Calculations on ZrAgGa2 (space group P4/mmm, #123) with PET-OMAD-S (machine-learned potential) yield a C44 of 61.56 GPa, a Poisson's ratio (Voigt–Reuss–Hill average) of 0.304, a longitudinal acoustic velocity (polycrystalline average) of 4.542 km s⁻¹, a polycrystalline shear wave velocity of 2.411 km s⁻¹ and a Debye temperature (elastic) of 311.4 K.
With DFT (LDA), we obtain for ordered K0.5Na0.5ZnAs (space group P-3m1, #164) a formation energy of -0.43 eV/atom.
Calculations on Hf3S5Se (space group Cm, #8) with rVV10 (remark: without LO-TO splitting) yield a top zone-centre optical mode of 317 cm-1.
With DFT-PBEsol, we obtain for ordered MgZn0.5Cd0.5HfO4 (space group Imm2, #44) (at the lattice parameters of Mg2ZnCdPt2O8) (remark: without LO-TO splitting) a top zone-centre optical mode of 719 cm-1.
With WC, we obtain for Cs3TeO4F (space group P-43m) (-1.5% biaxial strain in the (111) plane) a computed minimum direct energy gap of 3.264 eV.
Calculations on ReIr3 (space group P63/mmc, #194) with DFT-PBEsol yield a softest optical mode frequency at q = 0 (negative if unstable) of 93.51 cm-1.
Calculations on BaGa2PbO6 (space group R-3, #148) with mTASK yield an electron effective mass m* of 0.54 m0.
Calculations on YInSTe (space group R3m) with PET-MAD-S 1.6 (machine-learned potential) yield a C44 of 14.64 GPa, a Poisson's ratio (Voigt–Reuss–Hill average) of 0.301, a longitudinal acoustic velocity (polycrystalline average) of 3.423 km s⁻¹, a polycrystalline shear wave velocity of 1.825 km s⁻¹ and a Debye temperature (elastic) of 194.8 K.
Calculations on ordered In0.2Al0.8Sb (space group I-4m2, #119) ((001)-plane biaxial strain: -2.4%, cell clamped out of plane) with DFT (LDA) yield an energy relative to the unstrained structure of 13.73 meV atom⁻¹ and an average in-plane stress (σ_xx + σ_yy)/2 (tensile > 0) of -3.293 GPa.
Calculations on Pb7S5SeTe (space group R3m) with DFT (r2SCAN) (remark: doubtful) yield an orientationally averaged effective hole mass (harmonic average) of 0.156 m0.
Calculations on Ag3AuSn (space group Cm, #8) with r2SCAN-L yield a N(E) within ~0.4 eV of E_F of 0.277 states/eV per atom.
With r2SCAN+rVV10, we obtain for MnCu8 (space group I4/mmm, #139) (remark: not the ground state) a N(E) within ~0.2 eV of E_F of 0.344 states/eV per atom, a spin polarization P close to the Fermi level of -19.10 % and a maximum local spin moment of 4.009 μB.